Ba2Sr2ZnTiSb2O12 (R-3); r2SCAN+rVV10; magnetization M: 0.00 μB/atom
Rh₁₆(BSO₂)(BO₃)₁₅ (#1); B3LYP; magnetization M: 0.00 μB/atom
NiSiP (#198); DFT (r2SCAN); magnetization M: 0.00 μB/atom
Ti₃W₄C₇ (#166); DFT (r2SCAN); bulk elastic modulus: 342 GPa
TaNbC (#26), neutral carbon vacancy; DFT (r2SCAN); ΔM_tot per vacancy: 0.00 μ_B
Hg₃Bi (#123); DFT (r2SCAN); formation enthalpy: 0.03 eV/atom
Sr₂InSb₂F(100) slab (#132); r2SCAN+rVV10; surface formation energy: 0.57 J/m2
Mg₄W₃TeO₁₆(010) slab (#3); DFT (r2SCAN); surface formation energy: 0.78 J/m2